{"compound": "hexagonal thallium(I) arsenate (Tl3AsO4)", "space_group": "No. 173", "method": "r²SCAN", "magnetic moment [μB/atom]": 0.00}
{"compound": "tetragonal Hg2SnSiP4", "space_group": "No. 121", "method": "HSE06", "magnetic moment [μB/atom]": 0.00}
{"compound": "tungstenite (tungsten disulphide)", "space_group": "No. 194", "method": "rev-vdW-DF2", "magnetic moment [μB/atom]": 0.00}
{"compound": "orthorhombic Ba2Ca3Mg2", "space_group": "No. 65", "method": "r2SCAN+rVV10", "remark": "the magnetic order is undecided", "magnetic moment [μB/atom]": 0.04}
{"compound": "cubic V2MoRu", "space_group": "No. 225", "method": "r²SCAN", "magnetic moment [μB/atom]": 0.00}
{"compound": "monoclinic Ca2AgTaO6", "space_group": "No. 11", "method": "r²SCAN", "magnetic moment [μB/atom]": 0.00}
{"compound": "monoclinic Nb3NiSi3", "space_group": "No. 12", "method": "GGA-PBEsol", "magnetic moment [μB/atom]": 0.00}
{"compound": "copper (Cu)", "method": "GGA-PBEsol", "magnetic moment [μB/atom]": 0.00}
{"compound": "rhombohedral Y2AgS", "space_group": "No. 166", "method": "r²SCAN", "magnetic moment [μB/atom]": 0.00}
{"compound": "monoclinic Sn4Te3Se", "space_group": "No. 13", "method": "r2SCAN+rVV10", "magnetic moment [μB/atom]": 0.00}
{"compound": "hexagonal Ba2CuCd", "space_group": "No. 194", "method": "vdW-DF-cx", "magnetic moment [μB/atom]": 0.00}
{"compound": "orthorhombic thallium calcium chloride (TlCaCl3)", "space_group": "No. 63", "method": "r²SCAN", "magnetic moment [μB/atom]": 0.00}
{"compound": "monoclinic Sr2Ti3O8", "space_group": "No. 12", "method": "r²SCAN", "magnetic moment [μB/atom]": 0.00}
{"compound": "tetragonal Al2SiS", "space_group": "No. 122", "method": "r²SCAN", "magnetic moment [μB/atom]": 0.00}
{"compound": "chalcopyrite MgSiP2", "space_group": "I-42d", "method": "r²SCAN", "magnetic moment [μB/atom]": 0.00}
{"compound": "Sr2IrNbO6", "space_group": "C2/m", "method": "r²SCAN", "magnetic moment [μB/atom]": 0.00}
{"compound": "orthorhombic SrAu2In2", "space_group": "No. 62", "method": "r2SCANh", "magnetic moment [μB/atom]": 0.00}
{"compound": "Nd3Au3Bi4", "space_group": "I-43d", "method": "HSE06+D3", "remark": "4f moments left out", "magnetic moment [μB/atom]": 0.00}
{"compound": "hexagonal Re2N", "space_group": "No. 194", "method": "r²SCAN", "magnetic moment [μB/atom]": 0.00}
{"compound": "Ca3Pd6Sb5", "space_group": "Pmmn", "method": "r²SCAN", "magnetic moment [μB/atom]": 0.00}
{"compound": "SrLaO", "space_group": "C2/m", "method": "r2SCAN+rVV10", "remark": "the magnetic order is undecided", "magnetic moment [μB/atom]": 0.00}
{"compound": "monoclinic Cs3ErTe3", "space_group": "No. 12", "method": "r²SCAN", "remark": "4f moments left out", "magnetic moment [μB/atom]": 0.00}
{"compound": "monoclinic Y7Cu16MnO32", "space_group": "No. 5", "method": "r2SCAN+U", "remark": "the magnetic order is undecided", "magnetic moment [μB/atom]": 0.00}
{"compound": "monoclinic CuIn15Te8S16", "space_group": "No. 8", "method": "HSEsol", "magnetic moment [μB/atom]": 0.05}